Simulation summary

| Crystal | Symmetry | Case | Method | Result |
|---|---|---|---|---|
| orthorhombic Bi1 Mg1 P1 Sr2 | Cmc21 | - | r²SCAN+rVV10 | bulk modulus 40 GPa |
| trigonal Ag2 Cs1 Na1 Po2 | P-3m1 | - | r²SCAN+rVV10 | formation energy -0.6 eV/atom |
| tetragonal Au1 N1 Nb1 Ti2 | P4/mmm | - | DFT-r2SCAN | magnetisation 0.052 T; spin polarisation at Fermi level -5 % |
| tetragonal Hf4 Ir3 Ru1 | I4/mmm | 99Ru nuclear gamma resonance (NGR) spectrum | DFT-r2SCAN | isomer shift against Ru metal (Ru) -0.19 mm/s; quadrupole coupling (Ru) 0.05 mm/s; field gradient Vzz (Ru) 0.61 ×10²¹ V/m²; field gradient's asymmetry (Ru) 0.00 |
| monoclinic C4 Mn17 Si2 | P21/m | - | DFT-r2SCAN | log moment slope with log volume 1.42; hydrostatic bulk modulus 115 GPa |
| tetragonal Au3 Ge1 Pd4 | I4/mmm | - | DFT-r2SCAN | interband ε2 (0.5 eV) 63; interband ε2 (0.75 eV) 46; interband ε2 (1 eV) 44; interband ε2 (1.25 eV) 34; interband ε2 (1.5 eV) 23; interband ε2 (2 eV) 17 |
| monoclinic C6H15ClN2O | P21 | - | r²SCAN+rVV10 shifted to the HSE06 gap | refractive index at long wavelengths 1.58; electronic permittivity 2.51; refractive index at 589 nm 1.60; birefringence at long wavelengths 0.064; birefringence at 589 nm 0.068; Abbe number 56 |
| orthorhombic Co13 Ga3 | Amm2 | - | DFT-r2SCAN | formation energy 0.0 eV/atom |
| orthorhombic B4 Ir2 Rh3 Y2 | Fmmm | - | DFT-r2SCAN | nearest neighbours (Ir–B) 2.11 Å; nearest neighbours (Rh–B) 2.13 Å; nearest neighbours (Y–B) 2.96 Å |
| monoclinic Ge2 In3 La2 | C2/m | - | DFT-r2SCAN | interband ε2 (0.5 eV) 59; interband ε2 (0.75 eV) 51; interband ε2 (1 eV) 41; interband ε2 (1.25 eV) 34; interband ε2 (1.5 eV) 33; interband ε2 (2 eV) 22 |
| monoclinic Br6 Cu2 K2 Pd1 | C2/m | - | DFT-HSE06 | computed band gap 1.7 eV |
| monoclinic Cs3 O6 Pu1 Rb2 | C2/m | - | DFT-r2SCAN | effective density of valence states at 300 K 2.1e+20 per cm³; distance to the next valence band of its spin 0.01 eV; distance to the valence top of the other spin 0.05 eV |
| tetragonal Li1 N2 P1 | P43212 | - | DFT-HSE06 | computed least direct gap 5.92 eV; computed band gap with spin-orbit coupling 5.83 eV |
| C4H6LiN3O6 | P-1 | - | DFT-HSE06 | computed least direct gap 5.14 eV; computed band gap with spin-orbit coupling 5.02 eV |
| tetragonal Co1 Ru2 Zr3 | P4/mmm | - | DFT-r2SCAN | volume 17 Å³/atom |
| CsAu3S2 | P-3m1 | - | r²SCAN+rVV10 | mean Bader basin volume (Cs) 36.5 Å³; mean Bader basin volume (Au) 27.5 Å³; mean Bader basin volume (S) 23.9 Å³ |